Crystal	Symmetry	Method	Absorption of a small sphere in water (400 to 700 nm) [μm²/μm³]	Absorption of a small sphere in water (700 to 1350 nm) [μm²/μm³]
magnesium aluminum antimonide (Mg14AlSb)	#38	r²SCAN	6.1	1.3
intermetallic Sc4Ir2CuZn	#166	r²SCAN	19	8.7